La₂CdPtO₆ in R3̄, under uniaxial strain of +2.4% in the [11̄00] direction, other dimensions fixed by GW (G0W0@r2SCAN) → theoretical minimum direct band gap 3.299 eV
In4AsSb3 in I-42m, on the lattice of Ga4AsSb3 by GW (G0W0@HSE06) → theoretical minimum direct band gap 1.321 eV